{"compound": "CH2", "space_group": "Pnma", "system": "(101) surface", "method": "the study of adsorption in HSE06 (starting from r²SCAN+rVV10's structures)", "adsorption energy of CO by HSE06 [eV]": -0.07}
{"compound": "CsSb", "space_group": "P2₁2₁2₁", "system": "(011) slab", "method": "the study of adsorption in HSE06 (starting from r²SCAN+rVV10's structures)", "adsorption energy of CO by HSE06 [eV]": -0.14}
{"compound": "AgAsIn₂S₂", "space_group": "I4̄m2", "system": "(001) slab", "method": "the study of adsorption in HSE06 (starting from r²SCAN+rVV10's structures)", "adsorption energy of CO by HSE06 [eV]": -0.08}
{"compound": "I₆RbU", "space_group": "R3̄", "system": "(112̄0) slab", "method": "the study of adsorption in HSE06 (starting from r²SCAN+rVV10's structures)", "adsorption energy of CO by HSE06 [eV]": 0.12}